First-principles data

Formula  Symmetry  Theory  Cell volume per atom [Å³/atom]
TaAgGa₂  No. 123  r2SCAN meta-GGA  16.1